Computed values

| Compound | Case | Theory | Post-reaction bond distance R(Ge-Se) of the newly formed bond [Å] |
|---|---|---|---|
| α-cristobalite SiO2(101) with a single-silanol density of 4.9 nm⁻² | reaction O-Ge(OMe)3* + Se(SiMe3)2 → O-Ge(OMe)2(Se(SiMe3))* + SiMe3(OMe) (ligand swap with a co-reactant; following O-H* + Ge(OMe)4 → O-Ge(OMe)3* + MeOH; the grafted Ge is bonded to one O of the surface), computational cell spanning 1.63 nm^2 | r2SCAN+rVV10 | 2.30 |